First-principles data

Formula & Symmetry & System & Functional & Remark & Result \\
\hline
GaInO$_4$Zn & No. 10 & N atom occupying an O lattice site next to a N atom occupying an O lattice site, row-type Ga/Zn arrangement, net charge: -1, defect symmetry: C1 & PBEsol at r2SCAN's lattice & - & ⟨d(N–Ga)⟩ (2 neighbors, defect N with the smaller minimum N–Ga distance) 1.897 Å; ⟨d(N–Ga)⟩ (2 neighbors, defect N with the larger minimum N–Ga distance) 1.898 Å \\
(10$\bar{1}$0) surface of fluorinated wurtzite-type ZnO, 11.9 F atoms/nm² & - & reaction Zn* + 2 F* + 2 SiCl4(g) → Zn vacancy + ZnCl2(g) + 2 SiFCl3(g) at a top Zn atom (originally bonded to 4 F and 1 O), lateral cell area of 1.34 nm² & r2SCAN+rVV10 & this method missed its lab check on which materials etch; the surface is metastable, as it has a lower form & overall reaction energy per atom removed 0.36 eV \\
NTa$_2$ & No. 162 & neutral Ta vacancy & RPBE on r2SCAN geometries & not checked against measurements & formation energy referenced to bulk Ta 2.24 eV \\
wurtzite AlN & P63mc & B on Al's site next to O on N's site, in its lowest form at each charge & HSE06 & not checked against measurements & P$_{min}$ (q = +1, E$_F$ at VBM), lowest principal value of the elastic dipole tensor P$_{ij}$ (P > 0 for expansion) -17.3 eV; middle eigenvalue of the elastic dipole tensor, charge state +1, E$_F$ at the valence band maximum (positive for lattice expansion) -11.0 eV; largest eigenvalue of the defect force-dipole tensor at charge +1, with the Fermi level at the valence band edge (positive when the defect expands the lattice) -1.0 eV \\